Computed values

Formula	Symmetry	Functional	L*	Color coordinate a*	CIE 1976 b* coordinate	Metric chroma C*_ab
Pt₃InB	No. 166	r²SCAN	78	2	-3	3
TiAsSe	No. 71	r²SCAN	75	2	-4	4
LaRuSn₂	No. 63	r²SCAN	76	-1	3	3
CaPd₄ZnSb₂	No. 166	r²SCAN	78	-1	10	10
Ba₃Ag₂Zn₂Sb₄	No. 164	r2SCAN+rVV10	74	1	3	4
Mg₂Ag₃Ga₄	No. 12	r²SCAN	90	2	0.00	2
CaPd₄In₆	No. 121	r²SCAN	81	-3	-1	3
Ag₅Zn₂Ga₅	No. 12	r²SCAN	90	0.00	2	2
RuIrGaAl	No. 216	r²SCAN	66	-4	-5	7
Ca₂AgAl	No. 123	r²SCAN	73	3	-5	6
Hf₂Rh₃Ir₃	No. 47	r²SCAN	77	7	5	9
MnPd4PtAs	P4/mmm	r²SCAN	82	1	3	3
LaPd₇Zn₅	No. 44	r²SCAN	79	0.00	3	3
CuZr4Te8	F-43m	r2SCAN+rVV10	63	4	9	10
Ag₄GaAl₂	No. 156	r²SCAN	89	1	-1	2
MgTaPt2	Pmm2	r²SCAN	78	2	8	8